Calculated properties

formula, space group, case, functional, remark, surface energy per unit area [J/m^2]
Rb2AgIn7, P4mm, (111) surface, r²SCAN, -, 0.49
Zr4Co3Ni, Im-3m, (321) surface, r²SCAN, -, 2.01
MoFeSi (molybdenum iron silicide), Pnma, (112) surface plane, r²SCAN, -, 2.20
Sr16Ge15SiO48, Fm-3m, (100) surface, r²SCAN, -, 1.21
Rb₂AgNbS₄ (rubidium silver niobium sulfide), Fddd, (001) surface plane, r²SCAN+rVV10, -, 0.20
Hf₂N (hafnium nitride), Pnnm, (101) surface plane, r²SCAN, -, 2.42
τ-MnAl (110) surface, -, -, r²SCAN, -, 1.79
quadruple perovskite CaCu₃V₄O₁₂ (211) surface, -, -, r²SCAN, -, 0.99
Mg2AlO2(BO3), Pbam, (001) surface, r²SCAN, may be polar, 1.57
Sr₂WO₅ (strontium tungsten oxide), Pnma, (100) surface plane, r²SCAN, -, 0.74
In₂BiTe (indium bismuth telluride), R3̄m, (011̄5) surface plane, RPBE, -, 0.08
Hg2Ru2O7, Fd-3m, (111) surface, r²SCAN+rVV10, -, 1.27
Mg₈Hg₃ZnS₁₂ (magnesium mercury zinc sulfide), P1, (3̄14) surface plane, r²SCAN, -, 0.55
Ta₄Cu₃ intermetallic, P6/mmm, (202̄1) surface plane, r²SCAN, -, 2.58
NiCu₁₅ intermetallic, P6̄m2, "(101̄1) surface plane, no spin", r²SCAN, -, 1.70
chalcopyrite ZnGeAs₂ (110) surface, -, -, r²SCAN, -, 0.71
melilite-type Ba₂ZnGe₂O₇ (101) surface, -, -, r²SCAN, -, 0.81
RuGa2, Fddd, (111) surface, r²SCAN, -, 1.71
KAlSiO4, P31c, (10-12) surface, r²SCAN+rVV10, -, 1.62
MgZrIn, Amm2, (001) surface, r²SCAN, -, 1.22
Hf2Te3, R-3, (11-20) surface, r²SCAN, -, 0.59
Nd2ZnSb4, P-4m2, (110) surface, r²SCAN+rVV10, -, 0.86
CuMg2InTe4, I-42m, (110) surface, r²SCAN+rVV10, -, 0.46
Y₁₇Bi₆AlO₃₆ (yttrium bismuth aluminum oxide), P1, (100) surface plane, r²SCAN, may be polar, 1.05
orthorhombic As₂O₅ (010) surface, -, -, r²SCAN, -, 0.71
Sc6Pt5Ag, Immm, (121) surface, r²SCAN, -, 1.37
CdIn₂Se₂S₂ (110) surface, F4̄3m, -, r²SCAN, may be polar, 0.48
Sc₂Ni₁₂P₇ (scandium nickel phosphide), P6̄, "(101̄0) surface plane, no spin", r²SCAN, -, 1.44
Mg₂CdTeSe₂ (011̄4) surface, P3m1, -, r²SCAN+rVV10, -, 0.48
C₈O₄Se₂ (011) surface, Pnnm, -, r²SCAN+rVV10, -, 0.17
LuOsB₂ (lutetium osmium boride), Pnma, (210) surface plane, r²SCAN, -, 2.26
K2PdO2, Immm, (011) surface, r²SCAN, -, 0.50